Computed values

Task: estimate the PBEsol+DMFT result for rhombohedral Fe3RhSi4 in R3.
Answer: largest lasting moment of a d shell in the paramagnet 0.461 μB, largest instantaneous moment of a d shell 1.664 μB and mass enhancement of the quasiparticles 1.650

Q: What does PBEsol+DMFT give for δ′-Ti2N (-1.2% [001] uniaxial strain)?
A: The largest lasting moment of a d shell in the paramagnet is 0.074 μB, the largest instantaneous moment of a d shell is 1.558 μB and the mass enhancement of the quasiparticles is 1.194.

Q: What does PBEsol+DMFT give for monoclinic Sr2NiI in P21/m?
A: The largest lasting moment of a d shell in the paramagnet is 0.000 μB, the largest instantaneous moment of a d shell is 0.448 μB and the mass enhancement of the quasiparticles is 1.001.

Q: What does PBEsol+DMFT give for tetragonal SrNiMnGe2 in I-4m2 ((110) in-plane biaxial strain of -0.5%)?
A: The largest lasting moment of a d shell in the paramagnet is 2.455 μB and the largest instantaneous moment of a d shell is 2.938 μB.